Simulation summary

crystal	case	functional	remark	free-surface segregation energy from a substitutional site in bulk CuAl2 (negative if bound) (solute on the CuAl2 fracture surface) [eV]
Cl substituting for Cu at the metastable form of the coincidence interface of Al-terminated θ-CuAl2(001) with N-terminated WC-type TaN(0001)	area per solute 1.08 nm², supercell with 3:15 surface cells, rotation angle 15°, in-plane strains in TaN of 0.1% and -3.7%	r2SCAN	not checked against measurements; an idealized interface, with no sites tried inside the TaN; the clean interface may be only metastable; a lower structure may exist; the fracture surfaces are metastable; a lower, rearranged form isn't counted; the conductor would break within itself first	-3.99